DFT results

The (102) surface of Rh2HfAl [I4/mmm] was studied in r2SCAN, where its vacuum work function equals 3.89 eV.